DFT results

We ran r²SCAN on SrAu₂Sn in P6₃/mmc, hexagonal and found that its Fermi-level DOS projected onto Sr 4d orbitals (per eV per Sr atom) is 0.40, its Fermi-level DOS projected onto Au 5d orbitals (per eV per Au atom) is 0.097, its Fermi-level DOS projected onto Sn 5s orbitals (per eV per Sn atom) is 0.078 and its Fermi-level DOS projected onto Sn 5p orbitals (per eV per Sn atom) is 0.68.
We ran r²SCAN on Ba₂Pt₄GeAs₃ in P-4m2, tetragonal and found that its Drude plasma energy ħΩ_p is 4.02 eV, its rms Fermi velocity ⟨v_F²⟩^(1/2) is 4.77 ×10⁵ m/s, its ρλ is 15.9 ×10⁻¹⁶ Ω m², its minimum unscreened plasma frequency is 2.26 eV, its Drude plasma energy (maximum over directions) is 4.66 eV and its ρ_0λ along the best axis is 12.0 ×10⁻¹⁶ Ω m².
When Sr₃Ce₂PuN₆ in C2/m, monoclinic is calculated with r2SCAN shifted to the HSE06 gap, the n (λ = 589 nm, E nearly ⊥ ab) is 2.81, the refractive index for 589 nm light polarised parallel to the b-axis is 3.29 and the principal refractive index at 589 nm (7° from a) is 3.59.
We ran HSE on rutile-type ruthenia and found that its maximum absolute local magnetic moment on Ru (atomic-sphere integration) is 1.07 μ_B.
We ran r²SCAN on MgZr2 in R-3m and found that its Fermi-level DOS projected onto Zr 4d orbitals (per eV per Zr atom) is 0.58.
When Ba₄Pd₃Si in Pmm2, orthorhombic is calculated with r²SCAN, the reflectivity (450 nm) is 41 %, the reflectivity (550 nm) is 43 %, the reflectivity (633 nm) is 42 % and the reflectivity (650 nm) is 41 %.
When Pr₆CoBr₁₀ in P-1, triclinic is calculated with r2SCAN+rVV10, the mean atomic volume is 33.8 A^3/atom.
When Sc6AsSe3 in P21/m is calculated with r²SCAN, the occupation n_3d per Sc atom is 2.0, the centre of gravity of the occupied Sc 3d states with respect to the Fermi energy is -2.08 eV, the occupation n_4s per As atom is 1.6, the centre of gravity of the occupied As 4s states with respect to the Fermi energy is -11.57 eV, the occupation n_4p per As atom is 4.0 and the centre of gravity of the occupied As 4p states with respect to the Fermi energy is -3.52 eV.
When Ta₄FeCu in P4/mcc, tetragonal is calculated with r²SCAN, the Fermi-level DOS projected onto Ta 5d orbitals (per eV per Ta atom) is 0.79, the Fermi-level DOS projected onto Fe 3d orbitals (per eV per Fe atom) is 0.53 and the Fermi-level DOS projected onto Cu 3d orbitals (per eV per Cu atom) is 0.16.
We ran r2SCAN+rVV10 on Sr₂CdI₆ in P-31m, trigonal and found that its hole effective mass in the ab plane is 2.4 m₀ and its hole effective mass along the c axis is 0.47 m₀.
When NaUCl₆ in C2/m, monoclinic is calculated with r2SCAN+rVV10, the U spin moment magnitude (with SOC) is 1.00 μ_B and the net μ_spin (SOC) is 0.93 μB per formula unit.
When ordered Ba₀.₂Sr₀.₈S in Immm, orthorhombic is calculated with r2SCAN+rVV10 shifted to the HSE06 gap, the static index of refraction (electronic only) is 2.08, the high-frequency dielectric constant ε_∞ is 4.33, the real part of the complex refractive index at 589 nm is 2.16, the optical anisotropy Δn in the long-wavelength limit is 0.002, the birefringence at 589 nm is 0.002 and the Abbe number V_d is 18.
When C38H12F10N4 in P-1 is calculated with r2SCAN+rVV10, the m_e* (DOS) is 5.6 m₀, the effective conduction band density of states (300 K) is 3.3e+20 cm^-3, the energy of the next conduction band above the lowest one is 0.20 eV, the hole effective mass m_h* is 1.8 m₀, the hole density-of-states effective mass is 3.1 m₀ and the effective valence band density of states (300 K) is 1.4e+20 cm^-3.
We ran r²SCAN on Ba₂Zn(PO₄)₂ in C2/m, monoclinic and found that its average Bader volume per Ba atom is 24.6 Å³, its average Bader volume per Zn atom is 12.9 Å³, its average Bader volume per P atom is 2.8 Å³ and its average Bader volume per O atom is 16.4 Å³.
We ran r²SCAN on PrCuAl in P-62m and found that its density of states at the Fermi level is 0.63 per eV per atom.
When AuO in P2₁/c, monoclinic is calculated with r²SCAN, the effective mass m_n* for electrons 4° away from [10−1] is 0.42 m₀, the m_e* along [101] is 1.4 m₀ and the electron effective mass m_e* along the b direction is 3.9 m₀.